Calculated properties

Formula & Symmetry & System & Functional & Computed energy band gap [eV] \\
\hline
RbKMgSnTe4 & P4222 & - & HSE06 & 1.10 \\
H$_2$CdF$_4$ & C2/m & - & HSE06 & 6.69 \\
YAuOTe & Cmme & cell parameters taken from YAuOSe & TASK & 0.63 \\
Sc$_4$ZrZn$_5$ & P4/mmm & - & PBEsol & 0.00 \\